Simulation summary

rMS-RPBEl run on Na2TiF6 (P-31m), neutral Ti-on-Na antisite, 27-atom cell, from the pure elements (remark: doubtful: it includes the strain energy of another functional's geometry) finished: defect formation energy = 1.06 eV